B5CLa(110) in P4mm (8.8 Å film) was studied in PET-MAD-S 1.6 (machine-learned potential), where its surface formation energy equals 2.12 J/m2.
Bi at the Si position (site 3 of 3) in Ge3N8Si3 in Pm (1 in 6) was studied in PBEsol (remark: doubtful), where its total magnetic moment per cell equals 0.500 Bohr magnetons and its largest atomic spin magnetic moment equals 0.076 Bohr magnetons.